With rev-vdW-DF2, we obtain for N(CH3)3* + O* → CH3N(CH2)CH3* + OH* on Ru(0001) a C–H distance in the transition state, breaking bond of 1.47 Å, a TS H···O distance (bond formation) of 1.26 Å, a rigid-slab imaginary frequency at the first-order saddle point, given as a positive number of 1446 cm⁻¹, a Bader charge on the adsorbate in the transition state (net) of -0.72 e and a change in forward activation energy on including zero-point energy of -0.17 eV.